Calculated properties

## Au₃B₂ (Imma)
PET-OMat-S (machine-learned potential) results
remark: without LO-TO splitting
maximum zone-center phonon frequency (no LO-TO splitting): 441 cm-1

## B₂MgMn₂ (I4/mmm)
MACE-MPA-0 (machine-learned potential) results
volume per atom: 10.5 Å³/atom

## CrIBr2 (C2), spins alternating (001) planes
rVV10 results
magnetic moment: 0.00 Bohr magnetons per atom

## CdIn₄SSb₄ (R3m)
GGA-PBEsol results
volume per atom: 32.8 Å³/atom

## SrSn2Te3 (Immm)
QSGW results
calculated bandgap energy: 1.07 eV

## HfS₄V (I4̄)
HSE results
magnetic moment: 0.17 Bohr magnetons per atom

## AlInPSb (Pm)
MS-B86bl results
calculated bandgap energy: 0.39 eV

## AgNb₃ (Pm3̄n)
LDA results
near-Fermi-level density of states (DOS, window half-width ≈ 0.2 eV): 1.420 states/eV per atom

## Ba₄N₂S (Fd3̄m)
HSE results
calculated lowest direct bandgap: 1.514 eV

## CdHg₄Se₂Te₃ (C2/m)
SevenNet-0 (machine-learned potential) results
ΔE_f: -0.12 eV per atom

## S₁₀Sn₄Ti (P3̄m1)
rev-vdW-DF2 results
harmonic average of the effective mass of holes over crystal directions: 1.357 m_e

## SrPdFeAl5 (Imm2)
GGA-PBEsol results
bulk modulus B: 75 GPa

## AlCu₃Ni₃Rh (R3m)
HSE results
near-Fermi-level density of states (DOS, window half-width ≈ 0.2 eV): 0.461 states/eV per atom

## Ba₄O₃ (R3̄m)
MACE-MPA-0 (machine-learned potential) results
bulk modulus B: 32 GPa

## AgTaW₂ (Fm3̄m)
OFR2 results
near-Fermi-level density of states (DOS, window half-width ≈ 0.2 eV): 0.905 states/eV per atom

## ScPtPdCu (Pmmm)
optB88-vdW results
near-Fermi-level density of states (DOS, window half-width ≈ 0.2 eV): 0.196 states/eV per atom
average v_F: 4.290 10⁵ m/s

## CsAuHgTe2 (Cmme)
GGA-PBEsol results
remark: without LO-TO splitting
maximum zone-center phonon frequency (no LO-TO splitting): 197 cm-1

## Al₄In₂PSb₅ (Cm), -3.6% biaxial strain in the (001) plane
r²SCAN results
average in-plane stress (tensile positive): -4.812 GPa

## BaSb₂Zn (P4/nmm)
HSE results
volume per atom: 30.3 Å³/atom

## C₁₂H₁₆CdN₂O₈ (C2/m), at 4.5 GPa
DSH results
calculated bandgap energy: 5.98 eV

## Nb₂Re₇ (P3̄m1)
sX-LDA results
calculated bandgap energy: 0.00 eV

## PoZn (F4̄3m)
r²SCAN+SOC results
ΔE_f: -0.21 eV per atom

## Co₃NbRuTa (R3m)
LDA results
magnetic moment: 0.00 Bohr magnetons per atom

## AlO₄Sb (Cmcm)
HSE results
volume per atom: 11.6 Å³/atom

## LaSeTeTl (P6̄m2), -1.6% biaxial strain in the (0001) plane
HSE results
calculated bandgap energy: 1.82 eV

## CCuMn₂ (R3̄m)
PET-OMat-S (machine-learned potential) results
isotropic shear modulus μ (Hill approximation): 69.36 GPa
Young's modulus (Voigt–Reuss–Hill average): 178.4 GPa
elastic stiffness constant C11: 254.6 GPa
elastic stiffness constant C12: 71.31 GPa
elastic stiffness constant C13: 95.69 GPa
elastic stiffness constant C33: 219.0 GPa

## MgAgCl3 (P21/m)
r²SCAN results
volumetric mass density: 3.436 g/cm³
average distance from each atom to its closest neighbor: 2.489 Å
a-axis length: 7.029 Å
length of lattice vector b: 3.718 Å
lattice constant c: 8.899 Å
conventional unit cell angle β: 97.57 deg

## Co₄PdSc₅ (P4/mmm), -3% biaxial strain in the (001) plane, other dimensions held
r²SCAN results
average distance from each atom to its closest neighbor: 2.649 Å
minimum first-shell distance around Pd: 2.818 Å
longest Pd bond length in the first coordination shell: 3.404 Å

## Al₃AsInN₃ (Cm)
GGA-PBEsol results
ΔE_f: -0.61 eV per atom

## PtS₃Se₃Sn₂ (P3m1)
r²SCAN+D3(BJ) results
calculated lowest direct bandgap: 1.449 eV

## MoO₈SrV₂ (C2/m), -2.25% biaxial strain in the (010) plane, other dimensions held
MACE-MPA-0 (machine-learned potential) results
strain-induced change in total energy: 8.380 meV/atom
average in-plane stress (tensile positive): -4.016 GPa

## CHBr₃ (P6₃), at 3 GPa
optPBE-vdW results
calculated bandgap energy: 3.24 eV